harmonic transition-state theory on rev-vdW-DF2 predicts that the reaction CH3CNC* + O* → CH2CNC* + OH* on the Rh(111) surface (remark: this method missed its lab check on barriers) has a common logarithm of the rate constant of the forward reaction in s⁻¹ per site, at 200 °C and unit coverages of 1.9, a common logarithm of the rate constant of the forward reaction in s⁻¹ per site, at 300 °C and unit coverages of 3.6, a common logarithm of the rate constant of the forward reaction in s⁻¹ per site, at 400 °C and unit coverages of 4.9 and a log10 of the backward rate constant in site⁻¹ s⁻¹ at 300 °C and unit coverages of 6.3.